* PtNiSr3O6 (R-3c, no. 167): r2SCAN+U vibrational free energy (50 K) 54 meV/atom, vibrational free energy (100 K) 52 meV/atom, vibrational free energy (200 K) 40 meV/atom, vibrational free energy (298 K) 20 meV/atom, vibrational free energy (600 K) -81 meV/atom, vibrational free energy (1000 K) -271 meV/atom
* MnZnCa3O6 (R-3c, no. 167): r2SCAN+U vibrational free energy (50 K) 61 meV/atom, vibrational free energy (100 K) 60 meV/atom, vibrational free energy (200 K) 51 meV/atom, vibrational free energy (298 K) 35 meV/atom, vibrational free energy (600 K) -53 meV/atom, vibrational free energy (1000 K) -226 meV/atom